Simulation summary

formula	case	functional	remark	result
SiO₂(101) (α-cristobalite, single SiOH: 4.9 nm⁻²)	C atom (in C7H12HfNS; bonded to 3 H and N; one of 2 alike) of the adsorbed product of the step O-Hf(C5H5)(NMe2)2* + H2S → O-Hf(C5H5)(NMe2)(SH)* + HNMe2 (earlier: HfCp(NMe2)3 binds at O-H and loses NMe2 as HNMe2), coverage 0.61 per nm²	r2SCAN on r2SCAN+rVV10 geometries	the product may have lower forms	Bader charge of C (ground state) 0.34 e; Bader charge of C (with the core hole, counting its charge) -0.74 e; adsorbate's gain of Bader electrons with the core hole (which overstates the charge transfer) 0.09; range of the initial-state C 1s shifts over the like atoms (highest less lowest) 0.08 eV
bare α-Al2O3(0001)	C atom (in CH3; bonded to 3 H, and to Al of the surface) of reacted SiHMe3 (split into C2H7Si (on Al and O) and CH3 (on Al)), coverage 0.73 per nm²	r2SCAN on r2SCAN+rVV10 geometries	other products may be lower	Bader charge of C (ground state) -0.69 e; Bader charge of C (with the core hole, counting its charge) -1.35 e; adsorbate's gain of Bader electrons with the core hole (which overstates the charge transfer) 0.16